DFT results

We ran r2SCAN+rVV10 on the reaction Zr* + 4 F* + 2 C2H6(g) → ZrF2(C2H5)2(g) + 2 HF(g) at the added Zr atom (originally bonded to 6 F) on β-ZrF₄(100) with one ZrF₄ adunit (A = 1.54 nm² per surface cell) (remark: this method missed its lab check on which materials etch) and found that its overall reaction energy per atom removed is 7.01 eV. When the reaction [C8H17S]* + Ru(tmm)(CO)3 → [C8H17S]Ru(tmm)(CO)2* + CO (Ru(tmm)(CO)3 = tricarbonyl(trimethylenemethane)ruthenium) at a full inhibitor layer of 1-octanethiol (bound by OctSH → C8H17S* + ½ H2; 6.1 per nm²) on clean Cu(111) surface (slab cell with a surface area of 1.48 nm²) is calculated with r2SCAN+rVV10 (remark: not checked against measurements; from a constrained structure, not a true saddle), the apparent barrier (transition state vs. separated reactants) is 9.09 eV and the ETS − EIS, with the adsorbed state as initial state (IS) is 9.40 eV. When a near-interface V_N in a pseudomorphic Al₀.₂₅Ga₀.₇₅N/GaN(0001) heterostructure (6.0-Å depth in Al₀.₂₅Ga₀.₇₅N relative to interface 1, where Al₀.₂₅Ga₀.₇₅N meets the (0001) Ga-face of GaN, 1 bonds to Al and 3 to Ga) is calculated with HSE06 (remark: one site in one model; one charge is only metastable; this method missed its lab check), the ε_vert(-1→0) − E_VBM(GaN) is 2.64 eV, the relaxation energy after the vertical transition from charge -1 to 0 is 0.78 eV and the mass-weighted distortion ΔQ (0/-1) is 2.9 amu^½ Å. We ran HSE06-D3(BJ)//r2SCAN+rVV10 on the reaction SiH2Cl2(g) → SiH2Cl* + Cl* (dissociative adsorption; SiH2Cl goes to the N atom and Cl to the Ga atom) at two bonded surface atoms (bare Ga and bare N) on bare GaN(10-10) (lateral cell area of 1.32 nm²) (remark: not checked against measurements) and found that its reaction energy relative to the separated reactants is -3.22 eV. We ran r2SCAN on N at the asymmetric 70° grain boundary (10 -6 -4 1)/(8 -6 -2 -9) in hcp Ru (lowest arrangement found, 1.99 solute atoms per nm²) (remark: a lower structure may exist) and found that its shortest N-Ru contact is 1.93 Å, its mean net atomic charge of the N solutes from Bader analysis is -0.99 e and its mean Voronoi cell volume of solute N is 10.5 Å³. When a surface Si atom (bonded to 2 F and 2 O; 1.3 Å below the surface's top heavy atom; one of 7 alike) of α-quartz SiO2(0001) with 9.7 F per nm² is calculated with r2SCAN+rVV10, the shortest Si–F bond is 1.56 Å, the longest Si–F bond length is 1.57 Å, the shortest Si–O bond is 1.60 Å and the longest Si–O bond length is 1.61 Å. When a surface Si atom (bonded to 4 Ni and Si, and to Si of the adsorbate; 0.2 Å above the adsorbate-free surface's top heavy atom; one of 2 alike) beside reacted SiCl2 (split into ClSi (on Ni and Si) and Cl (on Si)) on clean NiSi(010) surface (indexed in Pnma with b as the shortest axis) (surface coverage 0.89 nm⁻²) is calculated with r2SCAN on r2SCAN+rVV10 geometries (remark: the thin slab distorts; the surface is metastable, as it has a lower form; other products may be lower), the ground-state Bader charge of Si is 0.21 e and the QTAIM charge of Si in the presence of the core hole, including the hole's charge is -0.65 e. We ran r2SCAN+rVV10 on one Ar atom in B/P co-doped amorphous silica (3 B and 2 P per 14 Si, Si₂₈B₆P₄O₇₅ supercell) (at one cell's bottleneck, in a ring of 5 Si, 1 B, 1 P and 7 O atoms, centred 2.24 Å from the nearest atom of the undisturbed glass, closest contact Ar to B 2.65 Å, at the transition state) (remark: the glass is a bond-switching model) and found that its net atomic charge on Ar (Bader) is 0.00 e, its largest shift in position of a host atom is 0.55 Å and its strain energy of the glass network is 0.42 eV. We ran ωB97M-V/SMD//B3LYP-D4 on the splitting of the Si–Br bond in SiH(SiH₃)₂–Br (a cluster mimicking Si after halogen-based etching) by molecular water under aqueous conditions (3 additional explicit water molecules, pure water, associative mechanism) (remark: this method missed its lab check; no saddle was found, so a constrained structure stands in for it) and found that its ΔG_TS1 relative to the sum of the isolated reactants (Si–O bond making, T = 25 °C) is 22.8 kJ mol⁻¹. When the removal of one surface atom as HfCl4(g) on initially bare amorphous HfO₂ slab with 7.5 O/nm² removed and 2 Cl added in place of each (A = 1.20 nm² per surface cell) is calculated with RPBE//r2SCAN+rVV10 (remark: not checked against measurements; a rebuilt layer, which a real surface needn't reach; an upper bound; one patch of a glass that a learned potential made; the slab may be too thin), the energy cost of removal at the easiest site found, with any ligands abstracted from the surface is 0.00 eV. We ran ωB97X-D3(BJ) on gaseous BH3(PMe3)⁺ (doublet, cation of: trihydrido(trimethylphosphine)boron) and found that its B partial atomic charge (Hirshfeld) is 0.04 e, its least positive Hirshfeld partial charge on a single terminal hydrogen at the boron center is -0.02 e, its maximum Hirshfeld charge among terminal H ligands on the B center is 0.11 e, its Hirshfeld charge on the trimethylphosphine ligand is 0.77 e, its integrated spin density on the B atom (Hirshfeld partitioning) is 0.50 and its lowest net Hirshfeld spin on a single-atom hydrogen ligand of the boron center is 0.02. When a Ga atom (neighbours O at 1.86, 1.87, 1.92 and 1.93 Å; nearest metal Zn at 2.98 Å; 2.33 Å from the defect) at an O vacancy (charge +2; the missing O was bonded to 2 Ga and 1 Zn; nearest metals Ga at 2.3 Å, Zn at 2.6 Å, Ga at 3.0 Å, Ga at 3.4 Å and Zn at 3.4 Å) in amorphous InGaZnO₄ (a-InGaZnO₄) is calculated with HSE06 ΔSCF on r2SCAN geometries (remark: not checked against measurements; a learned potential made the glass; without the cell's charged background, about 0.2 eV higher per unit of positive charge), the Ga 2p core-level binding energy shift relative to the Ga average in the defect-free film is 0.77 eV.